Computed values

* clean Cu(111) surface, surface Cu atom (bonded to 9 Cu, and to Cl and W of the adsorbate; 0.1 Å above the adsorbate-free surface's top heavy atom; one of 2 alike) beside intact adsorbed WCl5, adsorbed at an areal density of 1.14/nm²: r²SCAN+rVV10 (remark: may be in another magnetic state) shortest bond length Cu-Cu 2.51 Å, longest bond length Cu-Cu 2.56 Å, bond length Cu-Cl (to the adsorbate) 2.35 Å, bond length Cu-W (to the adsorbate) 2.91 Å